DFT results

r2SCAN+rVV10 run on Mo3Te2S4 in P3m1 finished: electron occupation of the 3p subshell per sulfur atom = 4.3, centroid of the occupied S 3p PDOS (EF = 0) = -4.50 eV
r²SCAN run on EuFe₂B₆ in Immm, orthorhombic finished: electron occupation of the 5d subshell per europium atom = 1.9, centroid of the occupied Eu 5d PDOS (EF = 0) = -4.69 eV, electron occupation of the 4f subshell per europium atom = 6.7, centroid of the occupied Eu 4f PDOS (EF = 0) = -0.49 eV, electron occupation of the 3d subshell per iron atom = 6.7, centroid of the occupied Fe 3d PDOS (EF = 0) = -2.97 eV
r²SCAN run on Ti₂Cu in Cmcm, orthorhombic finished: electron occupation of the 3d subshell per titanium atom = 3.0, centroid of the occupied Ti 3d PDOS (EF = 0) = -1.43 eV, electron occupation of the 3d subshell per copper atom = 9.7, centroid of the occupied Cu 3d PDOS (EF = 0) = -3.44 eV
r²SCAN run on YCoSn in Pnma, orthorhombic finished: electron occupation of the 4d subshell per yttrium atom = 2.2, centroid of the occupied Y 4d PDOS (EF = 0) = -2.17 eV, electron occupation of the 3d subshell per cobalt atom = 7.8, centroid of the occupied Co 3d PDOS (EF = 0) = -2.19 eV, electron occupation of the 5s subshell per tin atom = 1.4, centroid of the occupied Sn 5s PDOS (EF = 0) = -7.97 eV
r2SCAN+rVV10 run on KAg₂IBr₈ in P1̄, triclinic finished: electron occupation of the 3p subshell per potassium atom = 6.0, VBM-referenced center of mass of the occupied K 3p partial DOS = -12.45 eV, electron occupation of the 4d subshell per silver atom = 9.7, VBM-referenced center of mass of the occupied Ag 4d partial DOS = -3.33 eV, electron occupation of the 5p subshell per iodine atom = 4.2, electron occupation of the 4p subshell per bromine atom = 5.4
r2SCAN+rVV10 run on Rb₂NaPbBr₅ in Cmc2₁, orthorhombic finished: electron occupation of the 4p subshell per rubidium atom = 6.0, VBM-referenced center of mass of the occupied Rb 4p partial DOS = -9.16 eV, electron occupation of the 6s subshell per lead atom = 2.0, VBM-referenced center of mass of the occupied Pb 6s partial DOS = -6.28 eV, electron occupation of the 6p subshell per lead atom = 1.4, electron occupation of the 4p subshell per bromine atom = 5.6
r²SCAN run on LiPuOTe in P4/nmm, tetragonal finished: electron occupation of the 5s subshell per tellurium atom = 1.7, VBM-referenced center of mass of the occupied Te 5s partial DOS = -11.40 eV, electron occupation of the 5p subshell per tellurium atom = 4.9, VBM-referenced center of mass of the occupied Te 5p partial DOS = -2.90 eV
r²SCAN run on Ca₃NpHf₂N₆ in C2/m, monoclinic finished: electron occupation of the 2p subshell per nitrogen atom = 4.3, centroid of the occupied N 2p PDOS (EF = 0) = -3.40 eV
r²SCAN run on BaCaCu₂Ga₂ in P3̄m1, trigonal finished: electron occupation of the 4p subshell per gallium atom = 2.9, centroid of the occupied Ga 4p PDOS (EF = 0) = -1.72 eV
r2SCAN+rVV10 run on K₄Ce₃PuS₈ in R3̄m, rhombohedral finished: electron occupation of the 3p subshell per potassium atom = 6.0, VBM-referenced center of mass of the occupied K 3p partial DOS = -14.52 eV, electron occupation of the 5d subshell per cerium atom = 1.7, electron occupation of the 4f subshell per cerium atom = 1.2, VBM-referenced center of mass of the occupied Ce 4f partial DOS = -0.31 eV, electron occupation of the 6d subshell per plutonium atom = 2.0
r²SCAN run on Sc₄Pd₁₅Bi in P4/mmm, tetragonal finished: electron occupation of the 3d subshell per scandium atom = 1.7, centroid of the occupied Sc 3d PDOS (EF = 0) = -2.60 eV, electron occupation of the 4d subshell per palladium atom = 9.3, centroid of the occupied Pd 4d PDOS (EF = 0) = -2.73 eV, electron occupation of the 6s subshell per bismuth atom = 1.7, centroid of the occupied Bi 6s PDOS (EF = 0) = -11.29 eV
r²SCAN run on MgTiAuZn in F-43m finished: electron occupation of the 3d subshell per titanium atom = 3.2, centroid of the occupied Ti 3d PDOS (EF = 0) = -1.92 eV, electron occupation of the 5d subshell per gold atom = 9.6, centroid of the occupied Au 5d PDOS (EF = 0) = -5.62 eV, electron occupation of the 3d subshell per zinc atom = 10, centroid of the occupied Zn 3d PDOS (EF = 0) = -7.78 eV
r²SCAN run on YCo₂Al₅ in Immm, orthorhombic finished: electron occupation of the 4d subshell per yttrium atom = 2.0, centroid of the occupied Y 4d PDOS (EF = 0) = -2.21 eV, electron occupation of the 3d subshell per cobalt atom = 8.1, centroid of the occupied Co 3d PDOS (EF = 0) = -1.59 eV, electron occupation of the 3p subshell per aluminum atom = 2.2, centroid of the occupied Al 3p PDOS (EF = 0) = -3.52 eV
r²SCAN run on HfTi₃ in P6₃/mmc, hexagonal finished: electron occupation of the 5d subshell per hafnium atom = 3.3, centroid of the occupied Hf 5d PDOS (EF = 0) = -1.72 eV, electron occupation of the 3d subshell per titanium atom = 2.9, centroid of the occupied Ti 3d PDOS (EF = 0) = -1.41 eV
r²SCAN run on Rh₃In₂S₂ shandite finished: electron occupation of the 4d subshell per rhodium atom = 8.2, centroid of the occupied Rh 4d PDOS (EF = 0) = -2.54 eV, electron occupation of the 5s subshell per indium atom = 1.2, centroid of the occupied In 5s PDOS (EF = 0) = -5.56 eV, electron occupation of the 5p subshell per indium atom = 1.7, centroid of the occupied In 5p PDOS (EF = 0) = -3.48 eV
r²SCAN run on wurtz-stannite Li₂CdGeO₄ finished: electron occupation of the 2p subshell per oxygen atom = 5.2, VBM-referenced center of mass of the occupied O 2p partial DOS = -1.62 eV
r²SCAN run on La₃Mn₂Sn₇ in Cmmm, orthorhombic finished: electron occupation of the 5s subshell per tin atom = 1.4, centroid of the occupied Sn 5s PDOS (EF = 0) = -7.48 eV, electron occupation of the 5p subshell per tin atom = 2.7, centroid of the occupied Sn 5p PDOS (EF = 0) = -2.70 eV
r²SCAN run on Ca2Zn5In in Cmcm finished: electron occupation of the 3d subshell per zinc atom = 10, centroid of the occupied Zn 3d PDOS (EF = 0) = -7.42 eV, electron occupation of the 5s subshell per indium atom = 1.6, centroid of the occupied In 5s PDOS (EF = 0) = -5.58 eV, electron occupation of the 5p subshell per indium atom = 3.4, centroid of the occupied In 5p PDOS (EF = 0) = -1.85 eV
r²SCAN run on CsGd(SO₄)₂ in R32, rhombohedral finished: electron occupation of the 3p subshell per sulfur atom = 1.2, VBM-referenced center of mass of the occupied S 3p partial DOS = -5.95 eV, electron occupation of the 2p subshell per oxygen atom = 4.9, VBM-referenced center of mass of the occupied O 2p partial DOS = -2.60 eV
r²SCAN run on CoAl₃ in Pnma, orthorhombic finished: electron occupation of the 3d subshell per cobalt atom = 8.1, centroid of the occupied Co 3d PDOS (EF = 0) = -2.06 eV, electron occupation of the 3p subshell per aluminum atom = 2.2, centroid of the occupied Al 3p PDOS (EF = 0) = -4.25 eV
r2SCAN+rVV10 run on KTl₃Sb₂Se₆ in C2/m, monoclinic finished: electron occupation of the 3p subshell per potassium atom = 6.0, VBM-referenced center of mass of the occupied K 3p partial DOS = -14.12 eV, electron occupation of the 6s subshell per thallium atom = 1.7, VBM-referenced center of mass of the occupied Tl 6s partial DOS = -5.38 eV, electron occupation of the 6p subshell per thallium atom = 1.2, electron occupation of the 5s subshell per antimony atom = 1.9
r²SCAN run on full-Heusler Fe₂VAl finished: electron occupation of the 3d subshell per iron atom = 7.0, VBM-referenced center of mass of the occupied Fe 3d partial DOS = -1.85 eV, electron occupation of the 3d subshell per vanadium atom = 3.9, VBM-referenced center of mass of the occupied V 3d partial DOS = -2.55 eV, electron occupation of the 3p subshell per aluminum atom = 2.6, VBM-referenced center of mass of the occupied Al 3p partial DOS = -3.53 eV
r2SCAN+rVV10 run on C₁₅H₁₃HgNOS₂ in Cc, monoclinic finished: electron occupation of the 2p subshell per carbon atom = 2.8, VBM-referenced center of mass of the occupied C 2p partial DOS = -5.23 eV, electron occupation of the 2p subshell per oxygen atom = 4.6, VBM-referenced center of mass of the occupied O 2p partial DOS = -3.38 eV, electron occupation of the 3p subshell per sulfur atom = 4.1, VBM-referenced center of mass of the occupied S 3p partial DOS = -2.88 eV
r²SCAN run on HfRh5Ga4 in P4/mmm finished: electron occupation of the 5d subshell per hafnium atom = 2.8, centroid of the occupied Hf 5d PDOS (EF = 0) = -2.91 eV, electron occupation of the 4d subshell per rhodium atom = 8.4, centroid of the occupied Rh 4d PDOS (EF = 0) = -3.11 eV, electron occupation of the 4s subshell per gallium atom = 1.0, centroid of the occupied Ga 4s PDOS (EF = 0) = -8.12 eV